Calculated properties

crystal, system, theory, remark, result
α-cristobalite SiO2(101) slab with 4.9 single Si–OH groups per square nanometer of surface, "reaction Ta-O-H* + GaMe3 → Ta-O-GaMe2* + CH4 (next cycle's ligand exchange; following O-H* + TaCl5 → O-TaCl4* + HCl and then O-TaCl4* + H2O → O-TaCl3(OH)* + HCl and then O-TaCl3(OH)* + H2O → O-TaCl2(OH)2* + HCl and then O-TaCl2(OH)2* + H2O → O-TaCl(OH)3* + HCl and then O-TaCl(OH)3* + H2O → O-Ta(OH)4* + HCl; the grafted Ta is bonded to one O and one OH of the surface), 1.63 nm² cell", transition-state theory on HSE06-D3(BJ)//r²SCAN+rVV10, r2SCAN+rVV10 missed its lab check on barriers; other bonds change too, common logarithm of the rate coefficient in s⁻¹ for reaction from the adsorbed state at T = 300 °C 6.3; common logarithm of the rate coefficient in s⁻¹ for reaction from the adsorbed state at T = 400 °C 7.2
β-Si3N4(0001) with 6.0 NH2 and 6.0 NH per nm², "reaction N-H* + SiH2(NMe2)2 → N-SiH2(NMe2)* + HNMe2 (first ligand exchange), 1.50 nm² cell", transition-state theory on r²SCAN+rVV10, this method missed its lab check on barriers; a higher saddle may lie on the way, common logarithm of the rate coefficient in s⁻¹ for reaction from the adsorbed state at T = 100 °C -3.1; common logarithm of the rate coefficient in s⁻¹ for reaction from the adsorbed state at T = 200 °C -0.1; common logarithm of the rate coefficient in s⁻¹ for reaction from the adsorbed state at T = 300 °C 1.9; common logarithm of the rate coefficient in s⁻¹ for reaction from the adsorbed state at T = 400 °C 3.2